We ran AM05 on ordered ZnSe0.8Te0.2 in I-4m2 (shear strain of +1.5% between the [110] and [001] directions) and found that its conduction-band effective mass is 0.10 mₑ. When ordered W0.75Mo0.25O3 in I4mm (at 6 GPa) is calculated with PBEsol (remark: doubtful), the conduction-band effective mass is 0.23 mₑ.